According to PBEsol, a neutral $\mathrm{V_{La}}$ center in CaLa$_2$SnN (P4/mmm, No. 123) (30-atom supercell, elemental reference states) has an E$_{form}$ of 1.68 eV.

At the HSE06 level, a neutral Sc-on-Zr antisite (next to 12 Zn and 4 Zr) in ScZr3Zn8 (P3m1) (36-atom cell, from the pure elements) (remark: doubtful: it includes the strain energy of another functional's geometry) shows an E$_{form}$ of -0.06 eV.